Simulation summary

Q: What does r2SCAN give for BaZrTeO6 in P312?
A: The net moment is 0.00 μB/atom.

Q: What does r2SCAN give for tetragonal AgZn$_2$BO$_4$ in I$\bar{4}$?
A: The net moment is 0.00 μB/atom.